DFT results

Task: estimate the DFT (PBEsol) result for InGa4AlN6 (space group Cm) (-2% biaxial strain in the (010) plane).
Answer: hole conductivity effective mass (directional harmonic mean) 0.578 m_e, E_strained − E_unstrained 10.81 meV/atom and average in-plane normal stress (+ tensile, − compressive) -7.206 GPa

Task: estimate the GLLB-SC result for Cd4SiS6 (space group Cc) (+4.5% shear strain between [010] and [001]).
Answer: hole conductivity effective mass (directional harmonic mean) 1.028 m_e

Task: estimate the DFT (LDA) result for HfGe2SiO8 (space group Pmmm) (+1% uniaxial strain along [001]).
Answer: hole conductivity effective mass (directional harmonic mean) 1.821 m_e

Q: What does DFT (PBE) give for La2YLuO6 (space group Pm) (-3% uniaxial strain along [100]) (remark: doubtful)?
A: The hole conductivity effective mass (directional harmonic mean) is 5.896 m_e.

Q: What does DFT (PBEsol) give for GaVC2 (space group Cm) (+4.5% biaxial strain in the (001) plane) (remark: doubtful: the gap is so narrow that the bands may be inverted)?
A: The hole conductivity effective mass (directional harmonic mean) is 1.386 m_e.

Q: What does DFT (PBEsol) give for MnNiF4 (space group Cmmm) (-2% biaxial strain in the (001) plane) (remark: doubtful)?
A: The hole conductivity effective mass (directional harmonic mean) is 2.543 m_e.

Q: What does DFT (r2SCAN) give for In5AlP5As (space group P3m1) (+1.6% uniaxial strain along [1-100])?
A: The hole conductivity effective mass (directional harmonic mean) is 0.201 m_e, the E_strained − E_unstrained is 1.901 meV/atom and the axial stress under uniaxial loading (tensile positive) is 1.515 GPa.

Task: estimate the r2SCAN+D3(BJ) result for HfSnSSe3 (space group P3m1) (+2% biaxial strain in the (0001) plane, other dimensions held).
Answer: hole conductivity effective mass (directional harmonic mean) 0.315 m_e, E_strained − E_unstrained 8.961 meV/atom and average in-plane normal stress (+ tensile, − compressive) 2.836 GPa

Task: estimate the AM05 result for Cs2AgBiF6 (space group Fm-3m).
Answer: hole conductivity effective mass (directional harmonic mean) 0.826 m_e

Task: estimate the DFT (PBE) result for Pb2LaNbO6 (space group Pmm2) (-3% uniaxial strain along [001], other dimensions held) (remark: doubtful).
Answer: hole conductivity effective mass (directional harmonic mean) 0.924 m_e

Task: estimate the BLYP result for InGa3P2As2 (space group Pmm2) (+0.5% biaxial strain in the (001) plane).
Answer: hole conductivity effective mass (directional harmonic mean) 0.116 m_e

Task: estimate the DFT (PBE) result for In2GaAlO6 (space group R3) (+2.4% uniaxial strain along [1-100]) (remark: doubtful).
Answer: hole conductivity effective mass (directional harmonic mean) 2.764 m_e